Calculated properties

Zr5MoRh4 (P4/mmm) was studied in hybrid DFT (HSE06), where its computed bandgap energy equals 0.00 eV.
A (311) slab of L12 MnNi<sub>3</sub> (Pm-3m) (4.2 Å thick film) was studied in HISS, where its computed bandgap energy equals 0.00 eV. Measurements on bulk MnNi3 (ordered fcc, Pm-3m) find a band gap of 0 eV (metallic, no gap).
Within hybrid DFT (HSE06), hexagonal Nb<sub>2</sub>PtGa<sub>3</sub> (P6<sub>3</sub>/mmc) is found to have a computed bandgap energy of 0.00 eV.
A slab model of the (110) surface of aluminium selenide (approximately 7 Å thick, with Te on the outermost Se sites) was studied in HSEsol, where its computed bandgap energy equals 2.57 eV.
Within revTPSS, tetragonal HgBa<sub>2</sub>CuO<sub>4</sub> (P4/mmm) is found to have a computed bandgap energy of 0.00 eV.
A (100) slab of tetragonal Zr<sub>4</sub>NS (I4<sub>1</sub>md) (7.9 Å thick film) was studied in HISS, where its computed bandgap energy equals 0.00 eV.
Within HSEsol, a (010) slab of orthorhombic germania (Pna2<sub>1</sub>) (7.2 Å thick film) is found to have a computed bandgap energy of 4.07 eV. In experiments on bulk GeO2 (rutile, P42/mnm), the band gap is 4.68 eV.
triclinic niobium diphosphide (P-1) was studied in M06-SX, where its computed bandgap energy equals 0.00 eV.